crystal & case & theory & remark & activation barrier from the separately adsorbed reactants [eV] \\
\hline
MoCl$_5$* + Si* ⟶ MoCl$_4$* + SiCl* on the mixed Mo-Si termination of tetragonal MoSi$_2$(110) & - & optB88-vdW//rev-vdW-DF2 & the same calculation in rev-vdW-DF2 missed its lab check & 0.71 \\
reaction Ir(MeCp)(cod)* + O* → Ir(cyclo[C(CH2)CHCHCHCH])(cod)* + OH* on Ir(100) & cod: 1,5-cyclooctadiene & r2SCAN+rVV10//rev-vdW-DF2 & the same calculation in rev-vdW-DF2 missed its lab check & 0.38 \\
reaction Ti(CH3)2Cp2* + H* → Ti(CH3)Cp2* + CH4* on N/Ti-terminated TiN(100) & - & RPBE//rev-vdW-DF2 & - & 0.91 \\
the reaction Ru(EtCp)(dmpd)* + O* → Ru(CH3C(CH)CHC(CH2)CH3)(EtCp)* + OH* on Ru(10-15) precovered with 5.9 O per nm² & 1.69 nm² cell, dmpd: 2,4-dimethylpentadienyl & RPBE//rev-vdW-DF2 & the layer rearranges into a higher form than its reference, and a lower one may exist; the barrier may be far too high, as the path may not begin at the reactant's lowest pose; the search may have missed a lower arrangement of the layer & 2.75 \\